Simulation summary

Within MS2, orthorhombic Cu$_5$NiSn$_2$ in Amm2, No. 38 is found to have a density of electronic states g(E) within roughly 0.2 eV on either side of the Fermi level of 0.393 states/eV per atom.